Calculated properties

Formula & Symmetry & Case & Method & Remark & Result \\
\hline
Zr$_{3}$C & R$\bar{3}$m, No. 166 & - & DFT-r2SCAN & - & bulk modulus B$_{0}$ 114 GPa \\
CsPb & I41/acd & (112) surface & r2SCAN+rVV10 & may be polar & surface energy γ 0.3 J/m^2 \\
In$_{2}$Sc$_{2}$BaO & P4/mmm, No. 123 & - & DFT-r2SCAN & - & average volume per atom 24 Å³ per atom \\
Zr$_{3}$Ca$_{2}$O$_{8}$(122) & P$\bar{1}$, No. 2 & - & DFT-r2SCAN & - & surface energy γ 0.9 J/m^2 \\
MoO$_{3}$ & C2, No. 5 & - & DFT-r2SCAN & - & elastic shear modulus 16 GPa; elastic modulus 40 GPa \\
Pb2Sc4HfO12 & P-1 & neutral O vacancy, O-rich & DFT-r2SCAN & - & energy of formation 2.0 eV \\
datolite-type GdGeBO$_{5}$ & - & - & DFT-r2SCAN & - & theoretical E$_{g}$ 4.6 eV \\
NaAcN2H2 & Cm & - & r2SCAN+U ΔSCF, scaled to measurement & - & est. first 4f-to-5d transition energy of Ce(III) in absorption 2.51 eV \\
La$_{3}$KTe$_{4}$ & R$\bar{3}$m, No. 166 & - & r2SCAN+rVV10 & - & theoretical E$_{g}$ 0.0 eV \\
SnNa$_{3}$Ge$_{2}$P$_{3}$(001) & Cm, No. 8 & - & DFT-r2SCAN & may be polar & surface energy γ 0.8 J/m^2 \\
PaSiSe & I4/mmm, No. 139 & - & DFT-r2SCAN & - & density ρ 8.75 g/cm3; decomposition energy ΔE$_{d}$ (compound minus competing phases) -26 meV per atom; cohesive energy per atom 5.63 eV atom⁻¹; electronic density of states at the Fermi level N(E$_{F}$) 0.86 per eV per atom \\
Ta2Fe2Ru3 & I4/mmm & (001) surface, slab: large & DFT-r2SCAN & - & ΔE_H* (r2SCAN) -0.61 eV \\